Computed values

## hexagonal common salt (space group P6<sub>3</sub>/mmc, no. 194)
DFT-PBE results
density: 1.73 g cm⁻³
decomposition energy (negative if stable): 31 meV/atom
E<sub>coh</sub>: 3.07 eV/atom
experiment: NaCl (Fm-3m): cohesive energy 153 kcal/mol, or 3.32 eV per atom; NaCl (halite, Fm-3m): density 2150 kg/m³